Simulation summary

CF2 adsorbed on bare Ge(111), with adatoms and rest atoms (2×2), coverage 0.60 per nm², intact by ωB97M-V//r2SCAN+rVV10 (remark: the same calculation in r2SCAN+rVV10 missed its lab check; at best metastable, as a reacted form is lower in r2SCAN+rVV10; a bond of the surface opens) => adsorption energy (negative if bound) -1.86 eV
SiHMe3 adsorbed on bare Ta(110), coverage 0.81 per nm², intact by r2SCAN+rVV10 (remark: this method missed its lab check; at best metastable, as a reacted form is lower in r2SCAN+rVV10) => adsorption energy (negative if bound) -0.85 eV
Ti(N(CH3)2)2Cl2 adsorbed on Al-terminated Al3Ti(110) precovered with 8.6 C per nm², cell cross-section 1.4 nm^2 by r2SCAN+rVV10//rev-vdW-DF2 (remark: the same calculation in rev-vdW-DF2 missed its lab check on clean surfaces; the surface itself rearranges; the layer rearranges into a lower form than its reference; it may split as it lands; the layer has a lower arrangement that the search missed; may include a further rebuilding of the surface) => adsorption energy (negative if bound) -4.04 eV, change in adsorption energy from the clean surface (positive if weaker) -1.74 eV
N2O on O/Rh(111) at an O precoverage of 9.9 atoms/nm², cell cross-section 1.01 nm^2 by RPBE//rev-vdW-DF2 (remark: the same calculation in rev-vdW-DF2 missed its lab check on clean surfaces; the search may have missed a lower arrangement of the layer) => adsorption energy (negative if bound) 0.12 eV
SiMe4 adsorbed on a free monolayer of WSe2, molecular adsorbate, areal density 0.66 nm⁻² by rev-vdW-DF2//r2SCAN+rVV10 (remark: not checked against measurements) => adsorption energy (negative if bound) -0.33 eV
RuO2 adsorbed on Al/Ru-terminated RuAl(110) by optB88-vdW//rev-vdW-DF2 (remark: the same calculation in rev-vdW-DF2 missed its lab check) => adsorption energy (negative if bound) -5.32 eV, formation energy (against Ru(s), H2O(g) and H2(g)) 0.45 eV
ScBr3 adsorbed on Al/Sc-terminated Al3Sc(111) precovered with 8.6 CH3 per nm², 1.16 nm² cell by rev-vdW-DF2 (remark: this method missed its lab check on clean surfaces; the layer rearranges into a higher form than its reference, and a lower one may exist) => adsorption energy (negative if bound) -1.52 eV
SiMeCl3 adsorbed on bare monoclinic HfO2(-111), molecular adsorbate, areal density 0.76 nm⁻² by ωB97M-V//r2SCAN+rVV10 (remark: not checked against measurements; at best metastable, as a reacted form is lower in r2SCAN+rVV10) => adsorption energy (negative if bound) -1.67 eV
adsorbed Si2Cl6 on iPr-amd-precovered (1.3 nm⁻²) Ni/Si-terminated NiSi(111), 1.54 nm² cell, iPr-amd: N,N'-diisopropylacetamidinate by rev-vdW-DF2 (remark: this method missed its lab check on clean surfaces) => adsorption energy (negative if bound) -0.62 eV
SiH3CH3 adsorbed on the Si-terminated Mo3Si(110) surface pre-covered by 11.1 C nm⁻², cell cross-section 1.35 nm^2 by RPBE//rev-vdW-DF2 (remark: the same calculation in rev-vdW-DF2 missed its lab check on clean surfaces; the surface itself rearranges; the layer rearranges into a lower form than its reference; an adsorbed state may be short-lived; it may split as it lands; the layer has a lower arrangement that the search missed; may include a further rebuilding of the surface) => adsorption energy (negative if bound) 0.15 eV
TaBr5* on Al-terminated Al3Ta(110) precovered by CH3* at 7.2 nm⁻², cell cross-section 1.4 nm^2 by rev-vdW-DF2 (remark: this method missed its lab check on clean surfaces; an adsorbed state may be short-lived; the layer has a lower arrangement that the search missed) => adsorption energy (negative if bound) -0.47 eV
MeOH adsorbed on GaAs(110), with one OH on each top Ga and one H on each top As, molecular adsorbate, areal density 0.74 nm⁻² by ωB97M-V//r2SCAN+rVV10 (remark: not checked against measurements; the surface is metastable, as it has a lower form) => adsorption energy (negative if bound) -0.70 eV